compound	symmetry	system	theory	remark	step-step interaction coefficient A (energy per unit length A/w², terrace width w) [meV Å]
TiN (titanium nitride)	Fm-3m, no. 225	triangular-microfaceted close-packed step (B step) between N-terminated (111) terraces, 1 ML high, unreconstructed	r²SCAN+rVV10 on rescaled PBEsol geometries	not checked against measurements; a single point with large forces left, so relaxing it would change the energy; run without spin, though a magnetic state lies lower; may include a rearrangement that the flat terrace's cell can't make; the unreconstructed terrace may be unstable against steps; fitted to a few narrow terraces	4076
W	Im-3m, no. 229	step edge parallel to [-111] between (211) terraces, 1 ML high, unreconstructed	RPBE on rescaled PBEsol geometries	not checked against measurements; not converged with the slab's thickness or the k-mesh; not resolved from the numerical error	-465